{"formula": "near-interface Ga dangling bond backed by three N, Si3N4 on the polar faces of GaN", "case": "0.6 Å into the GaN from interface 1, the Ga face, (0001), of GaN against Si3N4, total charge 0, reaction: Ga• + HF → Ga-F + H", "xc": "DFT-r2SCAN", "remark": "one path at one site in one model; the released atom ends up bonded, not free; an end point may not be fully relaxed; more than one step, with one saddle converged; not checked against measurements", "transition-state energy relative to the isolated neutral dangling bond and gas-phase HF [eV]": 0.63}
{"formula": "silicon dangling bond with two N neighbors and one O neighbor, near the interface between Si(001) and Si2N2O", "case": "3.4 Å into the amorphous Si2N2O from interface 2, total charge 0, reaction: Si• + HF → Si-F + H", "xc": "DFT-HSE06", "remark": "one path at one site in one model; the released atom ends up bonded, not free; an end point may not be fully relaxed; more than one step, with one saddle converged; not checked against measurements", "transition-state energy relative to the isolated neutral dangling bond and gas-phase HF [eV]": 1.53}